Crystal & Space group & Theory & Result \\
\hline
TiCuZnSn & Pmmm, No. 47 & rSCAN & D(E) averaged from about 0.2 eV below to about 0.2 eV above EF 0.409 states/eV per atom; Fermi-surface average of vF 4.952 10⁵ m/s \\
Al3Zn2Sn & P4/mmm, No. 123 & SOGGA & D(E) averaged from about 0.2 eV below to about 0.2 eV above EF 0.437 states/eV per atom \\
ZrHf2Se4Te2 & P3m1 & TM & D(E) averaged from about 0.2 eV below to about 0.2 eV above EF 0.190 states/eV per atom \\
MoSi2-type Cr2Al & - & BEEF-vdW & D(E) averaged from about 0.2 eV below to about 0.2 eV above EF 0.895 states/eV per atom; Fermi-surface average of vF 2.610 10⁵ m/s \\